* InAlP2 (#115), palladium-for-indium substitution (Pd(In)), with the pure elements as reservoirs: r2SCAN with HSE06 band edges (remark: not checked against measurements) formation energy with Fermi level in mid gap 1.83 eV, most stable charge with Fermi level in mid gap -1 e
* Al3Zr (I4/mmm), free-standing 1.94 nm thick (001) film, D023 structure, 13 atomic layers, both faces Al-terminated and cut 2.14 Å above the next Al/Zr layer, 300 K, current along [010]: PBEsol + non-self-consistent spin-orbit coupling on rescaled r2SCAN geometries (remark: not checked against measurements) ballistic conductance per width 12.4 G₀/nm, ballistic conductance per cross-sectional area 0.498 ×10¹⁵ S/m², ratio to the bulk's ballistic conductance per area 1.13, ratio to the bulk's conductivity (at the same constant relaxation time) 1.01
* the gas-phase protolysis MoBr4 + HCOOH → Mo(HCOO)Br3 + HBr: transition-state theory with Eckart tunneling on PW6B95-D3(BJ)//ωB97X-D3(BJ) (remark: the same calculation in ωB97M-V missed its lab check on rates) log10 of the rate constant in cm³ molecule⁻¹ s⁻¹ (100 °C, high-pressure limit) -19.3, log10 of the rate constant in cm³ molecule⁻¹ s⁻¹ (200 °C, high-pressure limit) -18.1, log10 of the rate constant in cm³ molecule⁻¹ s⁻¹ (300 °C, high-pressure limit) -17.2, log10 of the rate constant in cm³ molecule⁻¹ s⁻¹ (400 °C, high-pressure limit) -16.6
* hydroxylated α-Al2O3(0001) substrate with 5.1 × 10¹⁴ terminal and 5.1 × 10¹⁴ bridging OH groups per cm², surface O atom (bonded to 2 H and Al; donating an H bond to O; 0.3 Å below the adsorbate-free surface's top heavy atom) beside reacted SiMe3Cl (split into C3H9Si (on O) and Cl (on Al)), coverage 0.73 per nm²: r2SCAN ΔSCF on r2SCAN+rVV10 geometries (remark: its lab check passed, but had no case like this; other products may be lower) core-level O 1s binding energy (from the vacuum level of the adsorbate-free surface, calibrated to one measured line) 539.46 eV, core-level O 1s binding-energy shift (relative to the substrate's own line) 2.94 eV, initial-state part of the O 1s shift (relative to the substrate's own line) 1.94 eV, final-state (screening) part of the O 1s shift (relative to the substrate's own line) 1.00 eV